{"compound": "Cl_O in amorphous In-Ga-Zn-O (In:Ga:Zn = 5:1:3)", "system": "charge +1, as a chloride ion, with Cl bonded to In at 2.49 Å, Zn at 2.66 Å, Zn at 2.79 Å, In at 2.79 Å, In at 2.84 Å", "method": "r²SCAN", "remark": "a learned potential made the glass", "highest harmonic wavenumber of the defect with the host atoms frozen [cm-1]": 261, "Bader partial charge on that chlorine [e]": -0.64}